{"formula": "Hf4ZrTa5Si6", "sg": "P3", "xc": "PET-OMat-S (machine-learned potential)", "compression modulus [GPa]": 156}